Relaxed structures from a DFT study of F on S's site in free-standing monolayer SnS (puckered)

They can include metastable forms and reference structures, such as a clean host or a free molecule. Learned potentials proposed many of the starting structures, and made any amorphous part.

A slab (FS49Sn50, charge -2, net moment 1 μB), relaxed in HSE06:
100
Lattice="19.8228 0 0 0 22.1929 0 0 0 19" pbc="T T F"
Sn 0.034 4.409 7.679
Sn 15.803 4.488 7.677
Sn 7.874 8.836 7.739
Sn 0.017 8.873 7.743
Sn 11.827 8.887 7.698
Sn 15.834 8.926 7.695
Sn 7.896 13.311 7.713
Sn 11.866 13.298 7.68
Sn 15.868 13.32 7.738
Sn 11.917 17.663 7.736
Sn 7.832 4.296 7.847
Sn 11.871 4.378 7.758
Sn 3.956 8.828 7.771
Sn 3.954 13.349 7.783
Sn 0.018 13.364 7.805
Sn 7.951 17.717 7.772
Sn 11.978 22.123 7.848
Sn 3.884 4.27 7.913
Sn 15.876 17.685 7.851
Sn 3.947 17.795 7.892
Sn 7.959 22.089 7.855
Sn 15.987 22.061 7.905
Sn 0.038 22.169 7.944
S 17.785 2.785 7.987
S 9.867 11.552 8.046
Sn 0 17.851 7.992
S 13.882 2.692 8.135
S 9.864 7.119 8.093
S 13.838 7.195 8.065
S 17.82 7.192 8.071
S 1.989 11.598 8.148
S 5.91 11.585 8.113
S 13.883 11.566 8.054
S 17.868 11.592 8.113
S 9.955 15.922 8.075
S 13.877 15.906 8.075
S 5.956 16.004 8.134
Sn 3.952 22.026 8.058
S 1.872 2.646 8.231
S 9.901 2.642 8.182
S 1.98 7.118 8.157
S 5.918 7.095 8.162
S 17.869 15.978 8.221
S 6.03 20.302 8.215
S 9.984 20.394 8.188
S 13.941 20.376 8.238
S 5.891 2.541 8.306
S 1.966 16.047 8.252
S 1.94 20.317 8.496
S 17.925 20.424 8.567
S 11.88 4.949 10.248
S 15.827 4.977 10.193
S 19.748 4.956 10.203
S 7.91 9.369 10.237
S 11.858 9.383 10.201
S 15.838 9.387 10.208
S 11.883 13.701 10.184
S 7.931 13.761 10.22
S 11.962 0.473 10.34
S 7.91 4.895 10.324
S 3.959 9.354 10.277
S 19.818 9.37 10.254
S 15.845 13.74 10.256
S 0.013 13.773 10.329
S 3.987 13.8 10.296
S 8.037 18.087 10.274
S 11.923 18.1 10.261
S 8.025 0.376 10.368
S 15.917 0.534 10.36
Sn 1.016 1.372 10.426
S 3.935 4.889 10.392
S 15.756 17.957 10.352
S 4.057 18.11 10.406
S 4.184 0.09 10.549
Sn 17.937 2.312 10.482
Sn 9.875 6.655 10.612
Sn 13.859 6.704 10.579
Sn 17.822 6.692 10.586
Sn 5.939 11.099 10.628
Sn 9.886 11.136 10.573
Sn 13.842 11.128 10.575
Sn 17.828 11.1 10.621
Sn 9.92 15.468 10.6
Sn 13.884 15.512 10.616
S 19.795 18.077 10.552
Sn 9.956 2.155 10.699
Sn 13.948 2.241 10.666
Sn 1.943 6.6 10.674
Sn 5.9 6.611 10.685
Sn 1.981 11.091 10.652
Sn 1.998 15.517 10.747
Sn 17.82 15.495 10.723
Sn 5.96 15.574 10.654
Sn 9.939 19.824 10.687
Sn 13.931 19.768 10.725
Sn 5.925 1.974 10.818
Sn 5.923 19.951 10.765
Sn 1.913 19.88 11.02
Sn 17.95 19.936 11.08
F 19.734 21.138 11.323

A slab (FS49Sn50, charge +1), relaxed in HSE06:
100
Lattice="19.8228 0 0 0 22.1929 0 0 0 19" pbc="T T F"
Sn 0.004 4.492 7.948
Sn 19.755 22.164 7.924
Sn 3.999 4.422 8.043
Sn 11.889 4.406 8.038
Sn 15.818 4.45 7.995
Sn 15.832 22.132 7.982
Sn 3.952 0.069 8.138
Sn 7.978 4.445 8.065
Sn 7.92 8.819 8.139
Sn 3.973 8.865 8.094
Sn 11.915 8.856 8.114
Sn 15.836 8.873 8.066
Sn 19.815 8.884 8.067
Sn 0.002 13.266 8.107
Sn 3.975 13.275 8.142
Sn 15.846 13.276 8.113
Sn 0.014 17.657 8.09
Sn 11.878 17.716 8.125
Sn 15.846 17.674 8.09
Sn 7.919 22.142 8.084
Sn 11.878 22.136 8.054
S 17.851 2.728 8.245
Sn 7.923 13.268 8.159
Sn 11.852 13.264 8.156
Sn 3.94 17.726 8.153
Sn 7.902 17.751 8.158
S 1.934 2.678 8.361
S 13.873 2.674 8.386
S 1.999 7.133 8.435
S 17.82 7.143 8.417
S 17.847 20.409 8.387
S 5.994 2.724 8.459
S 9.919 2.676 8.465
S 5.898 7.034 8.484
S 9.929 7.127 8.489
S 13.891 7.097 8.482
S 1.991 11.531 8.501
S 5.963 11.531 8.542
S 9.869 11.488 8.544
S 17.838 11.532 8.492
S 13.845 11.558 8.517
S 1.997 15.94 8.525
S 9.881 16.018 8.55
S 13.863 15.958 8.522
S 17.844 15.955 8.492
S 9.901 20.4 8.486
S 13.881 20.415 8.453
S 5.89 20.472 8.531
S 5.906 16.017 8.559
S 1.913 20.592 8.577
F 19.459 0.6 9.957
S 15.91 0.513 10.489
S 15.914 4.807 10.546
S 19.801 4.948 10.487
S 11.924 0.45 10.572
S 7.961 0.451 10.602
S 3.993 0.658 10.649
S 3.845 4.749 10.615
S 7.969 4.936 10.605
S 11.927 4.868 10.574
S -0.001 9.293 10.603
S 3.96 9.312 10.628
S 15.85 9.325 10.6
S 15.855 13.741 10.641
S 19.817 13.734 10.637
S 11.913 18.233 10.644
S 15.887 18.225 10.612
S 19.819 18.174 10.606
Sn 17.951 2.15 10.716
S 7.88 9.215 10.681
S 11.903 9.302 10.651
S 3.964 13.729 10.672
S 7.915 13.779 10.681
S 11.857 13.75 10.679
S 3.897 18.272 10.678
S 7.893 18.257 10.68
Sn 13.902 2.222 10.916
Sn 2.186 2.564 10.888
Sn 17.818 6.644 10.936
Sn 1.931 6.667 10.95
Sn 17.846 19.928 10.92
Sn 9.958 2.175 10.988
Sn 6.064 2.261 10.998
Sn 6.012 6.643 10.991
Sn 9.983 6.636 11.013
Sn 13.922 6.562 10.991
Sn 1.971 11.046 11.023
Sn 17.835 11.044 11.014
Sn 13.883 11.057 11.04
Sn 13.861 15.469 11.043
Sn 17.84 15.473 11.025
Sn 9.913 19.971 11.023
Sn 13.882 19.968 10.989
Sn 5.931 11.03 11.059
Sn 9.897 10.988 11.058
Sn 1.973 15.46 11.05
Sn 5.928 15.486 11.076
Sn 9.893 15.513 11.07
Sn 1.922 19.931 11.063
Sn 5.927 19.998 11.052

A slab (FS49Sn50, net moment 1 μB), relaxed in HSE06:
100
Lattice="19.8228 0 0 0 22.1929 0 0 0 19" pbc="T T F"
Sn 4.043 4.514 7.924
Sn 7.952 4.399 7.976
Sn 11.896 4.405 8.035
Sn 19.796 4.433 7.997
Sn 3.968 8.867 8.038
Sn 3.962 22.057 7.968
Sn 7.934 22.137 8.032
S 2.063 2.794 8.109
Sn 15.883 4.356 8.106
Sn 11.92 8.836 8.079
Sn 15.859 8.841 8.09
Sn 7.952 8.885 8.056
Sn 19.816 8.851 8.065
Sn 3.958 13.288 8.1
Sn 7.937 13.284 8.1
Sn 11.904 13.289 8.115
Sn 15.859 13.29 8.13
Sn 19.812 13.289 8.12
Sn 3.941 17.713 8.127
Sn 7.921 17.706 8.1
Sn 11.889 17.709 8.119
Sn 19.808 17.728 8.143
Sn 11.905 22.129 8.078
Sn 15.873 22.129 8.143
Sn 15.858 17.715 8.153
S 5.966 2.682 8.314
S 9.916 2.657 8.401
S 1.982 7.111 8.395
S 9.922 7.128 8.426
S 5.966 7.156 8.412
S 5.951 20.375 8.431
Sn 0.031 0.097 8.486
S 17.869 2.608 8.53
S 13.862 2.668 8.46
S 13.898 7.078 8.458
S 17.836 7.113 8.454
S 9.923 11.548 8.476
S 17.836 11.547 8.498
S 1.974 11.553 8.478
S 5.947 11.553 8.465
S 13.879 11.553 8.502
S 1.971 15.98 8.516
S 5.931 15.984 8.504
S 9.904 15.975 8.507
S 13.877 15.982 8.519
S 17.832 15.978 8.541
S 1.948 20.375 8.476
S 9.912 20.403 8.457
S 13.879 20.393 8.518
S 17.878 20.438 8.575
S 3.981 0.484 10.449
S 7.9 0.463 10.535
Sn 1.849 1.979 10.521
S 0.038 4.872 10.523
S 3.975 4.857 10.473
S 7.921 4.882 10.501
F 18.942 0.341 10.62
S 11.852 0.451 10.59
S 11.877 4.89 10.556
S 15.881 4.85 10.621
S 0.007 9.302 10.593
S 3.967 9.313 10.565
S 7.937 9.325 10.585
S 11.902 9.301 10.604
S 15.858 9.304 10.616
S -0.001 13.748 10.647
S 3.965 13.746 10.627
S 7.926 13.743 10.626
S 11.887 13.757 10.64
S 7.912 18.221 10.618
S 11.865 18.197 10.639
S 15.742 0.473 10.661
S 15.852 13.751 10.658
S 0.009 18.185 10.673
S 3.96 18.207 10.658
S 15.833 18.173 10.679
Sn 5.918 2.254 10.844
Sn 9.869 2.195 10.928
Sn 2.006 6.587 10.914
Sn 5.931 6.599 10.92
Sn 9.891 6.621 10.94
Sn 13.783 2.221 10.989
Sn 13.88 6.597 10.976
Sn 17.885 6.589 10.966
Sn 1.988 11.034 10.992
Sn 5.945 11.044 10.981
Sn 9.92 11.043 10.994
Sn 13.879 11.036 11.016
Sn 17.847 11.028 11.01
Sn 1.978 15.477 11.032
Sn 5.946 15.471 11.02
Sn 9.907 15.483 11.025
Sn 13.873 15.489 11.04
Sn 2.001 19.913 10.992
Sn 13.847 19.92 11.039
Sn 5.952 19.97 10.968
Sn 9.895 19.956 10.986
Sn 17.75 2.1 11.054
Sn 17.837 15.475 11.054
Sn 17.81 19.901 11.076

A slab (FS49Sn50, net moment 1 μB), relaxed in HSE06:
100
Lattice="19.8228 0 0 0 22.1929 0 0 0 19" pbc="T T F"
Sn 0.123 22.052 7.889
Sn 7.955 0.012 8.138
Sn 19.762 4.51 8.077
Sn 0.001 13.292 8.135
Sn 3.994 13.294 8.148
Sn 3.999 17.699 8.071
Sn 19.819 17.653 8.055
Sn 15.876 17.754 8.144
Sn 3.993 22.159 8.066
Sn 11.931 0.028 8.171
Sn 15.921 0.082 8.178
Sn 3.922 4.441 8.182
Sn 7.898 4.411 8.2
Sn 11.895 4.422 8.211
Sn 15.834 4.476 8.167
Sn 7.917 8.832 8.213
Sn 3.971 8.869 8.182
Sn 11.845 8.868 8.202
Sn 15.81 8.912 8.173
Sn 19.813 8.909 8.161
Sn 7.94 13.32 8.191
Sn 11.875 13.315 8.196
Sn 15.827 13.303 8.166
Sn 7.955 17.766 8.154
Sn 11.916 17.8 8.181
S 2.024 20.308 8.296
S 1.867 2.738 8.438
S 5.888 2.677 8.527
S 17.844 2.755 8.535
S 17.811 7.195 8.543
S 1.996 11.571 8.538
S 17.823 11.574 8.54
S 2.005 15.965 8.467
S 5.986 15.998 8.536
S 17.809 15.951 8.495
S 5.962 20.447 8.462
S 9.938 20.475 8.533
S 13.941 20.506 8.533
S 17.937 20.506 8.475
S 9.904 2.684 8.568
S 13.904 2.694 8.575
S 5.927 7.1 8.589
S 9.888 7.088 8.594
S 1.974 7.16 8.552
S 13.843 7.155 8.567
S 5.976 11.568 8.57
S 9.911 11.578 8.593
S 13.838 11.563 8.577
S 9.944 16.049 8.561
S 13.901 16.053 8.563
F 0.459 0.266 9.949
S 3.83 0.418 10.567
S 19.786 4.965 10.623
S 0.01 18.148 10.559
S 3.952 18.24 10.588
S 7.886 0.461 10.661
S 11.928 0.478 10.696
S 15.983 0.507 10.697
S 3.891 4.862 10.712
S 7.889 4.857 10.725
S 11.891 4.892 10.73
S 15.863 4.949 10.694
S 7.92 9.335 10.729
S 11.866 9.337 10.726
S 3.963 9.362 10.701
S 15.841 9.376 10.7
S 19.818 9.382 10.681
S 0.008 13.795 10.65
S 3.98 13.798 10.662
S 7.948 13.826 10.71
S 11.902 13.835 10.713
S 15.847 13.784 10.684
S 7.924 18.278 10.664
S 11.937 18.298 10.693
S 15.942 18.3 10.663
Sn 1.547 2.061 10.861
Sn 1.981 19.943 10.854
Sn 5.802 2.133 11.032
Sn 1.992 15.539 11.006
Sn 17.847 15.527 11.026
Sn 5.924 20.018 10.994
Sn 17.931 19.966 10.985
Sn 9.895 2.181 11.082
Sn 13.97 2.191 11.095
Sn 17.927 2.412 11.059
Sn 5.896 6.581 11.104
Sn 9.882 6.598 11.111
Sn 1.96 6.661 11.067
Sn 13.856 6.666 11.086
Sn 17.818 6.717 11.061
Sn 1.985 11.111 11.064
Sn 5.947 11.087 11.09
Sn 9.894 11.073 11.111
Sn 13.847 11.091 11.097
Sn 17.83 11.115 11.066
Sn 5.956 15.543 11.059
Sn 13.89 15.545 11.08
Sn 9.92 15.576 11.082
Sn 9.922 20.01 11.058
Sn 13.93 20.048 11.051

A slab (FS49Sn50, charge -1), relaxed in HSE06:
100
Lattice="19.8228 0 0 0 22.1929 0 0 0 19" pbc="T T F"
Sn 0.276 21.49 7.651
S 1.887 2.979 8.033
Sn 19.714 4.608 7.989
Sn 3.947 4.566 8.144
Sn 3.848 21.906 8.182
Sn 7.886 4.351 8.294
Sn 3.968 8.926 8.345
Sn 4.02 17.531 8.285
Sn 7.956 17.614 8.326
Sn 7.872 22.145 8.326
Sn 11.917 22.121 8.345
Sn 11.914 4.351 8.384
Sn 15.879 4.378 8.396
Sn 11.873 8.817 8.408
Sn 7.958 8.887 8.376
Sn 15.775 8.912 8.392
Sn 19.775 8.966 8.364
Sn 3.976 13.289 8.376
Sn 7.973 13.263 8.381
Sn 11.903 13.269 8.413
Sn 15.82 13.315 8.449
Sn 19.79 13.328 8.42
Sn 19.815 17.669 8.441
Sn 11.91 17.767 8.403
Sn 15.888 17.761 8.421
Sn 15.965 0.005 8.451
S 5.812 2.664 8.512
S 9.876 2.635 8.687
S 17.948 2.726 8.715
S 9.88 7.073 8.737
S 1.941 7.183 8.668
S 5.956 7.186 8.701
S 17.784 7.24 8.727
S 5.952 11.53 8.745
S 6.072 15.77 8.69
S 1.966 15.885 8.737
S 2.103 19.968 8.723
S 5.885 20.375 8.695
S 9.869 20.431 8.703
S 13.912 20.403 8.701
S 13.913 2.634 8.77
S 13.866 7.085 8.763
S 9.982 11.49 8.778
S 13.859 11.535 8.827
S 1.964 11.569 8.766
S 17.797 11.564 8.793
S 17.814 15.927 8.818
S 9.939 15.954 8.755
S 13.891 16.033 8.774
S 18.012 20.469 8.818
Sn 1.033 1.251 9.737
S 3.412 0.573 10.55
S 19.796 4.974 10.595
S 3.924 4.893 10.706
S 7.75 0.503 10.808
S 7.831 4.793 10.818
S 4.13 17.867 10.785
S 7.924 18.18 10.834
S 15.882 0.347 10.933
S 11.855 0.414 10.853
S 11.86 4.848 10.892
S 15.89 4.9 10.895
S 11.883 9.249 10.932
S 3.944 9.328 10.873
S 7.933 9.337 10.901
S 15.829 9.325 10.929
S 19.809 9.367 10.893
S 3.983 13.75 10.892
S 8.002 13.66 10.893
S 11.92 13.795 10.923
S 19.808 13.76 10.939
S 11.883 18.257 10.896
S 15.924 18.264 10.907
Sn 5.606 2.217 11.004
S 15.817 13.774 10.963
S 0.026 18.1 10.971
Sn 9.82 2.13 11.204
Sn 18.652 2.623 11.184
Sn 9.857 6.539 11.236
Sn 5.904 6.585 11.191
Sn 2.02 6.652 11.158
Sn 17.81 6.683 11.217
Sn 5.962 15.511 11.236
Sn 5.882 19.762 11.196
Sn 9.916 19.964 11.222
Sn 13.998 20.049 11.243
Sn 13.975 2.043 11.286
Sn 13.856 6.59 11.273
Sn 13.828 11.022 11.335
Sn 1.978 11.095 11.276
Sn 5.955 11.075 11.264
Sn 9.917 11.057 11.294
Sn 17.811 11.086 11.303
Sn 2.004 15.507 11.277
Sn 9.908 15.466 11.277
Sn 17.819 15.517 11.334
Sn 13.877 15.579 11.292
Sn 1.968 19.907 11.329
Sn 18.043 20.055 11.349
F 0.331 21.319 11.25

A slab (FS49Sn50, charge -1), relaxed in HSE06:
100
Lattice="19.8228 0 0 0 22.1929 0 0 0 19" pbc="T T F"
Sn 19.784 17.637 7.82
Sn 3.975 13.283 7.902
Sn 7.963 13.318 7.943
Sn 11.913 13.323 7.946
Sn 15.803 13.285 7.922
Sn 19.778 13.274 7.896
Sn 3.93 17.72 7.895
Sn 15.823 17.723 7.872
Sn 7.897 17.752 7.908
Sn 11.852 17.763 7.914
Sn 19.718 22.082 7.885
Sn 4.067 4.578 8.023
Sn 4.007 8.943 8.011
Sn 8.047 8.891 8.03
Sn 19.778 8.889 8.017
Sn 3.898 22.108 7.991
Sn 11.84 22.164 8.04
Sn 7.89 0.017 8.123
Sn 0.059 4.477 8.064
Sn 11.927 8.738 8.088
Sn 15.834 8.793 8.083
Sn 15.782 22.18 8.096
S 1.975 15.925 8.215
S 17.777 15.93 8.223
S 1.868 20.36 8.246
S 17.8 20.367 8.202
S 2.109 2.856 8.343
Sn 15.999 4.292 8.331
Sn 7.855 4.357 8.293
Sn 11.904 4.351 8.268
S 5.969 11.547 8.32
S 1.967 11.563 8.305
S 17.793 11.556 8.328
S 5.907 15.998 8.276
S 9.856 15.981 8.259
S 13.862 16.01 8.277
S 5.896 20.401 8.307
S 9.874 20.417 8.318
S 13.809 20.394 8.287
S 1.971 7.22 8.42
S 6.035 7.264 8.443
S 13.842 11.543 8.363
S 9.948 11.604 8.361
S 9.933 7.046 8.517
S 13.907 7.006 8.526
S 17.834 7.117 8.509
S 13.94 2.634 8.622
S 9.855 2.651 8.618
S 18.13 2.62 8.684
S 5.769 2.706 8.705
F 19.586 0.111 9.98
S 19.774 18.054 10.32
S 3.956 13.781 10.407
S 7.913 13.816 10.449
S 15.816 13.801 10.423
S 19.793 13.79 10.4
S 3.877 18.184 10.416
S 7.867 18.201 10.421
S 11.847 18.162 10.406
S 15.876 18.227 10.394
S 3.753 0.115 10.519
S 4.024 5.229 10.535
S 3.964 9.443 10.519
S 19.802 9.446 10.514
S 7.99 9.451 10.533
S 11.887 13.869 10.451
S 15.791 0.14 10.604
S 7.886 0.25 10.63
S 11.864 0.32 10.584
S 0.072 4.974 10.616
S 11.906 9.363 10.567
S 15.845 9.386 10.572
Sn 17.851 19.904 10.734
Sn 2.231 2.349 10.824
S 11.907 4.87 10.764
S 15.931 4.883 10.801
S 7.892 4.971 10.762
Sn 1.968 11.19 10.841
Sn 1.954 15.54 10.75
Sn 5.931 15.536 10.798
Sn 17.809 15.542 10.762
Sn 9.909 15.626 10.792
Sn 13.857 15.593 10.806
Sn 1.902 19.866 10.769
Sn 9.856 19.943 10.849
Sn 5.888 19.976 10.83
Sn 13.895 20.01 10.832
Sn 2.026 6.86 10.947
Sn 13.868 11.124 10.891
Sn 5.983 11.187 10.851
Sn 9.968 11.16 10.89
Sn 17.807 11.167 10.864
Sn 17.873 6.668 11.036
Sn 6.02 6.864 10.984
Sn 13.964 1.914 11.085
Sn 9.785 1.954 11.087
Sn 18.989 2.131 11.056
Sn 9.93 6.63 11.055
Sn 13.905 6.59 11.065
Sn 5.246 2.252 11.18

A slab (FS49Sn50, net moment 1 μB), relaxed in HSE06:
100
Lattice="19.8228 0 0 0 22.1929 0 0 0 19" pbc="T T F"
Sn 4.025 4.526 7.844
Sn 19.801 4.533 7.806
S 2.005 2.862 7.927
Sn 7.901 4.367 7.932
Sn 3.982 8.919 7.941
Sn 11.838 4.441 7.998
Sn 15.86 4.402 8.003
Sn 11.901 8.826 8.021
Sn 0.001 8.913 7.971
Sn 7.923 8.918 7.97
Sn 15.855 8.864 8.008
Sn 11.937 13.245 8.03
Sn 3.964 13.317 8.012
Sn 7.996 13.259 8.022
Sn 7.982 17.67 8.028
Sn 3.921 21.999 7.96
Sn 7.897 22.14 8.048
Sn 15.86 13.301 8.075
Sn 19.809 13.328 8.058
Sn 4.027 17.601 8.057
Sn 11.93 17.748 8.089
Sn 0.149 22.037 8.071
Sn 11.918 22.15 8.077
Sn 15.899 0.073 8.17
Sn 15.877 17.732 8.15
Sn 19.801 17.729 8.182
S 5.9 2.651 8.261
S 17.93 2.651 8.324
S 1.994 7.171 8.284
S 5.953 7.183 8.341
S 9.884 2.664 8.384
S 13.832 2.735 8.418
S 13.947 7.012 8.363
S 9.877 7.149 8.351
S 17.837 7.155 8.356
S 10.022 11.428 8.372
S 13.896 11.521 8.432
S 1.976 11.576 8.395
S 5.958 11.588 8.367
S 17.832 11.556 8.417
S 6.072 15.832 8.352
S 9.967 15.991 8.437
S 13.893 15.994 8.444
S 5.908 20.376 8.44
S 9.911 20.427 8.439
S 17.831 15.949 8.518
S 1.948 15.968 8.454
S 1.993 20.226 8.52
S 13.946 20.479 8.532
S 17.93 20.596 8.683
Sn 1.443 1.815 10.181
S 3.718 0.564 10.4
S 0.062 4.936 10.361
S 3.949 4.886 10.39
S 7.857 4.876 10.447
S 7.822 0.49 10.541
S 11.82 4.982 10.518
S 0.012 9.33 10.504
S 15.872 9.311 10.538
S 3.972 9.355 10.469
S 7.923 9.374 10.504
S 8.039 13.632 10.537
S 11.926 13.74 10.546
S 3.981 13.771 10.538
S 11.832 0.487 10.58
S 16.015 4.759 10.56
S 11.976 9.173 10.562
S -0.002 13.738 10.589
S 15.838 13.732 10.604
S 4.13 17.899 10.561
S 7.951 18.181 10.552
S 11.908 18.227 10.613
S 15.865 18.161 10.65
S 15.826 0.703 10.661
S 19.812 18.126 10.733
Sn 5.771 2.269 10.791
Sn 5.892 6.622 10.847
Sn 2.017 6.654 10.801
Sn 9.803 2.195 10.914
Sn 17.66 2.604 10.855
Sn 17.932 6.646 10.86
Sn 9.793 6.66 10.871
Sn 13.753 6.742 10.872
Sn 13.893 11.019 10.947
Sn 1.994 11.073 10.907
Sn 5.939 11.106 10.893
Sn 9.92 11.059 10.892
Sn 17.856 11.062 10.929
Sn 5.964 15.517 10.897
Sn 13.74 2.288 10.96
Sn 9.94 15.422 10.953
Sn 1.994 15.483 10.98
Sn 13.895 15.516 10.968
Sn 17.826 15.464 11.029
Sn 5.907 19.782 10.951
Sn 13.937 19.894 11.033
Sn 9.913 19.952 10.956
Sn 1.919 19.922 11.104
F 0.181 21.242 11.144
Sn 18.01 20.016 11.194

A slab (FS49Sn50, charge -2, net moment 1 μB), relaxed in HSE06:
100
Lattice="19.8228 0 0 0 22.1929 0 0 0 19" pbc="T T F"
Sn 4.012 22.054 7.608
Sn 7.911 4.42 7.829
Sn 3.894 4.464 7.849
Sn 3.925 13.293 7.824
Sn 7.939 13.285 7.82
Sn 3.951 17.705 7.757
Sn 7.949 17.656 7.752
S 2.069 20.225 7.838
Sn 7.968 22.151 7.763
Sn 0.206 0.024 7.933
Sn 11.96 4.429 7.94
Sn 3.9 8.844 7.877
Sn 11.96 8.826 7.916
Sn 7.929 8.861 7.857
Sn 11.948 13.28 7.87
Sn 15.884 13.319 7.942
Sn 19.795 13.323 7.909
Sn 11.937 17.73 7.852
Sn 19.756 17.769 7.859
Sn 11.978 22.161 7.907
Sn 15.9 8.854 7.991
Sn 19.788 8.851 7.971
Sn 15.902 17.816 7.975
S 6.017 20.36 8.047
Sn 16.001 0.043 8.11
S 1.973 2.698 8.096
S 5.917 2.695 8.106
Sn 19.745 4.322 8.071
S 5.981 15.92 8.127
S 9.922 2.709 8.21
Sn 16.045 4.254 8.158
S 5.936 7.147 8.224
S 9.924 7.123 8.237
S 9.951 11.548 8.201
S 1.952 11.55 8.247
S 5.937 11.561 8.178
S 1.943 15.997 8.157
S 9.956 15.952 8.165
S 9.947 20.433 8.167
S 1.941 7.084 8.303
S 13.924 7.067 8.324
S 13.904 11.536 8.296
S 17.835 11.543 8.315
S 13.924 16.026 8.253
S 17.808 15.968 8.284
S 13.92 20.429 8.331
S 13.902 2.665 8.405
S 17.835 7.103 8.406
S 17.96 20.54 8.538
S 17.946 2.428 8.788
S 3.975 0.306 10.113
S 7.883 0.432 10.27
Sn 1.55 1.405 10.342
S 7.943 13.748 10.33
S 3.973 13.797 10.322
S 7.929 18.147 10.257
S 3.985 18.199 10.264
S 11.8 0.418 10.423
S 3.982 4.869 10.376
S 7.895 4.862 10.352
S 11.855 4.903 10.449
S 11.886 9.32 10.423
S 3.977 9.364 10.377
S 7.933 9.356 10.363
S 0.019 13.815 10.413
S 11.9 13.777 10.375
S 0.055 18.209 10.365
S 11.839 18.168 10.364
Sn 1.981 20.084 10.372
S 0.016 9.371 10.477
S 15.847 9.36 10.501
S 15.851 13.801 10.455
S 15.842 18.206 10.495
S 15.66 0.396 10.643
Sn 5.837 2.159 10.597
S 0.032 4.906 10.566
S 15.863 4.907 10.61
Sn 5.953 19.95 10.586
Sn 9.809 2.209 10.712
Sn 5.925 6.621 10.735
Sn 9.854 6.653 10.747
Sn 5.963 11.126 10.7
Sn 9.905 11.119 10.72
Sn 9.902 15.544 10.691
Sn 2.016 15.585 10.688
Sn 5.975 15.555 10.651
Sn 9.861 19.945 10.676
Sn 2.022 6.593 10.827
Sn 13.848 6.643 10.841
Sn 2.018 11.109 10.768
Sn 13.837 11.091 10.811
Sn 17.841 11.086 10.831
Sn 17.845 15.533 10.795
Sn 13.854 15.555 10.769
Sn 13.822 19.921 10.828
Sn 13.71 2.168 10.906
Sn 17.885 6.619 10.925
Sn 17.898 19.926 10.99
Sn 17.624 2 11.336
F 18.784 0.321 11.392

A slab (FS49Sn50, charge -2, net moment 1 μB), relaxed in HSE06:
100
Lattice="19.8228 0 0 0 22.1929 0 0 0 19" pbc="T T F"
Sn 0.25 21.545 7.64
Sn 19.741 4.659 7.862
Sn 15.813 4.517 8.043
S 1.794 2.907 8.057
Sn 11.875 4.39 8.143
Sn 11.817 8.907 8.135
Sn 15.791 8.993 8.129
Sn 11.871 13.313 8.135
Sn 11.94 17.714 8.129
Sn 7.803 4.273 8.213
Sn 3.916 4.389 8.155
Sn 3.976 8.902 8.181
Sn 7.892 8.876 8.179
Sn 0.001 8.966 8.154
Sn 7.927 13.343 8.175
Sn 15.851 13.333 8.171
Sn 0.018 13.376 8.228
Sn 3.984 13.375 8.224
Sn 3.992 17.742 8.236
Sn 7.968 17.708 8.164
Sn 15.899 17.707 8.186
Sn 7.922 22.111 8.203
Sn 11.98 22.158 8.172
Sn 16.046 22.182 8.213
Sn 0.021 17.739 8.325
S 17.832 2.885 8.381
S 9.891 2.65 8.538
S 13.901 2.702 8.479
S 9.857 7.125 8.502
S 1.983 7.191 8.513
S 13.827 7.22 8.48
S 17.792 7.294 8.485
S 9.9 11.565 8.524
S 13.86 11.576 8.519
S 17.854 11.607 8.547
S 9.981 15.97 8.498
S 13.893 15.95 8.491
S 9.972 20.426 8.53
S 13.994 20.462 8.534
Sn 3.856 22.047 8.508
S 5.826 2.53 8.633
S 5.926 7.149 8.56
S 2.002 11.624 8.584
S 5.945 11.611 8.568
S 6.029 15.939 8.561
S 17.845 15.936 8.602
S 1.998 15.983 8.633
S 5.967 20.357 8.583
S 17.968 20.38 8.695
S 2.054 20.033 8.798
Sn 0.789 1.226 9.804
S 19.755 4.999 10.444
S 11.877 4.928 10.638
S 15.827 5 10.557
S 11.856 9.363 10.65
S 11.906 13.77 10.64
S 11.969 18.203 10.636
S 7.985 0.398 10.715
S 11.977 0.482 10.67
S 16.042 0.581 10.664
S 3.893 4.872 10.674
S 7.88 4.864 10.692
S 3.965 9.378 10.699
S 7.919 9.373 10.69
S 15.824 9.409 10.655
S 19.82 9.4 10.675
S 0.007 13.795 10.75
S 4.008 13.818 10.741
S 7.989 13.779 10.683
S 15.828 13.752 10.685
S 8.041 18.144 10.656
S 15.842 18.105 10.677
S 4.107 18.052 10.754
Sn 18.152 2.537 10.914
S 19.77 18.05 10.878
S 4.088 0.094 10.991
Sn 14.031 2.21 11.002
Sn 1.954 6.615 11.012
Sn 9.86 6.62 11.007
Sn 13.845 6.699 10.985
Sn 17.818 6.708 10.975
Sn 9.892 11.126 11.042
Sn 13.825 11.125 11.037
Sn 9.934 15.527 11.029
Sn 13.887 15.55 11.022
Sn 9.956 19.902 11.035
Sn 13.983 19.902 11.034
Sn 9.955 2.15 11.052
Sn 5.873 6.574 11.06
Sn 1.988 11.115 11.085
Sn 5.952 11.111 11.076
Sn 17.821 11.125 11.056
Sn 2.015 15.533 11.146
Sn 17.812 15.522 11.12
Sn 5.984 15.609 11.087
Sn 5.92 19.948 11.126
Sn 5.859 1.979 11.156
Sn 17.997 20.022 11.235
F 0.084 21.208 11.273
Sn 1.89 19.842 11.36
